crystal	symmetry	system	functional	result
rhombohedral RuCoNi₂Si₈	R3m, #160	+2.25% shear strain between [1-100] and [0001]	PBEsol	N(E) within ~0.4 eV of EF 0.277 states/eV per atom; energy relative to the unstrained structure 1.186 meV/atom; shear stress σs 1.298 GPa
orthorhombic AlB₃N₄	Imm2, #44	at 2 GPa	HSE06@PBE	calculated minimum vertical band gap 4.003 eV